an O vacancy near the interface of orthorhombic Hf0.5Zr0.5O2(100) on amorphous SiO2, 4.4 Å into the amorphous SiO2 from interface 1, at a site bonded to 2 Si by HSE06 (remark: one site in one model; a metastable level; this method missed its lab check) => (+1/0) charge transition level above the VBM of orthorhombic Hf$_{0.5}$Zr$_{0.5}$O$_{2}$ 4.16 eV, transition level below conduction band of orthorhombic Hf0.5Zr0.5O2 (+1/0) 1.41 eV, ε(+1/0) − E$_{VBM}$, a-SiO$_{2}$ 4.62 eV, (+1/0) charge transition level below the CBM of amorphous SiO$_{2}$ 2.85 eV